Calculated properties

## PdBi (space group P6<sub>3</sub>/mmc)
DFT (PBE) results
net spin moment: 0.0 μB per atom

## lithium-doped SnS with a dopant concentration of 10^18.5 cm⁻³, annealed at 250 °C after growth at 300 °C, an anion share of 1 and a hydrogen partial pressure of 10^−2 bar
r²SCAN results
remark: hydrogen from H2 or its compound with the anion, whichever gives it the lower chemical potential
base-10 logarithm of the hole concentration per cm³: 19.45
log₁₀ of the solute saturation concentration in cm⁻³: 20.16
chemical potential excess over saturation: -0.319 eV

## Cs<sub>7</sub>BiTe (space group Amm2)
r²SCAN+rVV10 results
net spin moment: 0.0 μB per atom

## ZrSi<sub>3</sub> (space group Cmcm), no spin
DFT (r2SCAN) results
volume: 18 Å³ per atom

## Sc<sub>2</sub>Au<sub>3</sub> (space group I4/mmm)
DFT (r2SCAN) results
mass density: 12.04 g cm⁻³
formation energy with respect to competing phases: 7 meV atom⁻¹
cohesive energy (E<sub>coh</sub>): 4.52 eV atom⁻¹
Fermi-level density of states: 0.45 per eV per atom

## NdRhIn<sub>5</sub> (space group P4/mmm)
DFT (r2SCAN) results
formation energy: -0.6 eV atom⁻¹

## TiPdGe (space group Pnma), H interstitial
DFT (r2SCAN) results
E<sub>b</sub> of one added H atom: -0.40 eV
change in cell volume induced by one extra hydrogen atom: 1.9 Å^3
difference in total cell magnetic moment (with minus without one interstitial H atom): 0.00 μ_B

## wülfingite (Zn(OH)<sub>2</sub>)
hybrid DFT (HSE06) results
computed direct gap E<sub>g</sub>^dir: 4.93 eV